With r²SCAN, we obtain for PuIr2Si2 (space group P4/nmm) an electrons per atom (filled shells, Pu 6d) of 2.6, a band centre from the Fermi level (filled shells, Pu 6d) of -3.70 eV, an electrons per atom (filled shells, Pu 5f) of 5.3, a band centre from the Fermi level (filled shells, Pu 5f) of -1.25 eV, an electrons per atom (filled shells, Ir 5d) of 8.0 and a band centre from the Fermi level (filled shells, Ir 5d) of -3.52 eV.